Computed values

compound & symmetry & case & theory & remark & EA [eV] \\
\hline
ZnPS3 & - & sheet & mBEEF & - & 3.22 \\
monoclinic Mo$_2$VSe$_5$Te & Cm, monoclinic & freestanding sheet, 1L nanosheet & BEEF-vdW & doubtful & 5.53 \\
SrB2C2 & I4/mcm & (101) surface, 8.9 Å film & HSE06 hybrid DFT & - & 2.87 \\
rhombohedral FrLuSe$_2$ & R$\bar{3}$m, rhombohedral & (11$\bar{2}$0) surface plane, d$_{slab}$ = 10.3 Å & r2SCAN+rVV10 & - & 2.09 \\
Sr2Sb2Te & - & (101) film, about 12 Å thick (on the ordered crystal's own axes), with Bi for the outermost Sb & HSEsol+SOC & - & 2.33 \\
orthorhombic BaInP & Pnma, orthorhombic & (100) surface plane, d$_{slab}$ = 3.8 Å & DFT (PBEsol) & - & 2.74 \\
Ba2HgAsBi & Cmc21 & (100) surface, 9.5 Å film & vdW-DF3-opt2 & - & 3.38 \\
rhombohedral Ga$_2$AlBAs$_4$ & R3m, rhombohedral & (11$\bar{2}$0) surface plane, d$_{slab}$ = 7.7 Å & r2SCAN+D4 & - & 4.14 \\